Simulation summary

Crystal, Symmetry, System, Functional, Cell length a [Å], c-axis length [Å], Average nearest-neighbor distance at the 3-coordinate dopant site [Å], Volumetric strain based on volume per atom [%]
WMoSe₃Te, P3̄m1, "P substitutional on Se (P_Se) (site 1 of 3), substituted fraction x = 1/24", r²SCAN+D3(BJ), 3.360, 26.41, 2.406, -0.672